Q: What does hybrid DFT (HSE06) give for PoTeO$_4$ in #14 (carriers: electrons)?
A: The least vertical distance from the electrons' band to the next, near its edge, in HSE06, up to 5 eV is 0.01 eV.